Calculations on D022 NbPd3 (I4/mmm) (at 2 GPa) with TPSS yield a DOS within ~0.2 eV of EF of 0.468 states/eV per atom and an average electron speed at the Fermi level of 4.575 10⁵ m/s.
With PBEsol, we obtain for Hg2Be3S4Se (I-4m2) a ΔHf of -0.60 eV/atom.
With PBEsol, we obtain for CrV2CN2 (I4/mmm) (on the lattice of CrNb2CN2) a DOS within ~0.2 eV of EF of 0.647 states/eV per atom, a spin polarization near the Fermi level of 3.39 % and a largest local magnetic moment (spin contribution) of 1.848 μ_B.
With HSE06, we obtain for MgNi2Te3 (P6322) a calculated energy band gap of 0.00 eV.